Computed values

diamond cubic Si in Fd-3m, Cu_i, charge 0, spin 1/2, about Td symmetry, nucleus: Si with 4 Si at 2.36 Å, 7.09 Å from the atom with the most spin, mean of 4 alike | PBEsol on HSE06 geometries (remark: probably depends on the cell's size; rough, as it's sensitive to the k-mesh; the isotropic part lacks core polarization) | isotropic ²⁹Si hyperfine coupling a: -6.19 MHz | axial ²⁹Si hyperfine coupling b (A∥ = a + 2b): -0.06 MHz
4H-SiC in P63mc, Pd on Si's site, 4H polytype, charge -2, spin 1, on the hexagonal site of Si, about C3v symmetry, nucleus: Si with 4 C at 1.80 to 1.90 Å, 3.08 Å from the atom with the most spin, mean of 3 alike | DD-PBE0 on HSE06 geometries (remark: the ground state is unsure; the isotropic part lacks core polarization) | isotropic ²⁹Si hyperfine coupling a: -8.25 MHz | axial ²⁹Si hyperfine coupling b (A∥ = a + 2b): -0.54 MHz